Computed values

Crystal, System, Functional, Remark, "E_act, measured from the start of the reaction coordinate [eV]", E_TS − E(separated reactants) [eV], Energy barrier of the reverse step [eV]
otherwise H-terminated Si(110), "reaction AlCl3(g) → AlCl2* + Cl* (dissociative adsorption) at two bonded surface atoms (bare Si and bare Si), 1.25 nm² supercell", HSE06-D3(BJ)//r²SCAN+rVV10, r2SCAN+rVV10 missed its lab check on barriers; a higher saddle may lie on the way; the saddle covers only a later part of the step, 0.04, -2.29, 0.03